When Zn2AlPN4 (Aem2) is calculated with DFT (r2SCAN), the formation energy per atom is -0.83 eV atom⁻¹.